Calculated properties

Compound & Case & Theory & Remark & Thermochemical threshold at 0 K [eV] \\
\hline
the gas-phase ion-pair formation e⁻ + Mo(NMe2)2 → Mo(NMe2)⁻ + NMe2⁺ (rearranged) + e⁻ & - & PBE0-D3(BJ)//ωB97X-D3(BJ) & not checked against measurements & 8.57 \\
the gas-phase ion-pair formation e⁻ + Pd(NH2)(hfac) → Pd(hfac)⁺ + NH2⁻ + e⁻ & hfac: hexafluoroacetylacetonato & r2SCAN-D4//ωB97X-D3(BJ) & not checked against measurements & 10.12 \\
the gas-phase dissociative ionization e⁻ + MgCpCl → MgCp⁺ + Cl + 2 e⁻ & - & CCSD(T)//ωB97X-D3(BJ) & not checked against measurements & 11.45 \\
gas-phase dissociative electron attachment e⁻ + MnCp(CO)(PH3) → MnCp(PH3)⁻ (as loosely held pieces) + CO & - & PBE0-D3(BJ)//ωB97X-D3(BJ) & not checked against measurements; a ground state's spin is unsure & 0.68 \\